{"compound": "Fe3HgC", "space_group": "#221", "method": "PET-OMat-S (machine-learned potential)", "formation energy per atom [eV atom⁻¹]": 0.19}
{"compound": "FePtNi2", "space_group": "#47", "system": "+2.4% (001) biaxial strain", "method": "DFT (LDA)", "lattice parameter a [Å]": 2.644, "lattice parameter b [Å]": 3.557, "unit cell dimension c [Å]": 5.066, "volumetric mass density [g/cc]": 12.84, "mean distance to the closest neighbouring atom [Å]": 2.461, "minimum distance from Pt to its nearest neighbors [Å]": 2.533}